| Crystal | Symmetry | Theory | Result |
|---|---|---|---|
| AsAuO₆Te | P3̄1c | DFT-r2SCAN | free-carrier plasma frequency 0.89 eV; √⟨v_F²⟩ 2.18 ×10⁵ m/s; interconnect figure of merit ρλ 194 ×10⁻¹⁶ Ω m²; min. plasma freq. 0.88 eV; max. plasma freq. 0.89 eV; resistivity × MFP along the best axis 177 ×10⁻¹⁶ Ω m² |
| Co₂Ni₄Zn | C2/m | DFT-r2SCAN | free-carrier plasma frequency 5.71 eV; √⟨v_F²⟩ 4.07 ×10⁵ m/s; interconnect figure of merit ρλ 9.00 ×10⁻¹⁶ Ω m²; min. plasma freq. 5.54 eV; max. plasma freq. 5.96 eV; resistivity × MFP along the best axis 7.83 ×10⁻¹⁶ Ω m² |
| La₂OSnY | P4/mmm | DFT-r2SCAN | free-carrier plasma frequency 3.92 eV; √⟨v_F²⟩ 4.45 ×10⁵ m/s; interconnect figure of merit ρλ 14.9 ×10⁻¹⁶ Ω m²; min. plasma freq. 3.76 eV; max. plasma freq. 4.21 eV; resistivity × MFP along the best axis 12.7 ×10⁻¹⁶ Ω m² |
| GaInMg | F4̄3m | DFT-r2SCAN | free-carrier plasma frequency 4.60 eV; √⟨v_F²⟩ 9.62 ×10⁵ m/s; interconnect figure of merit ρλ 23.5 ×10⁻¹⁶ Ω m² |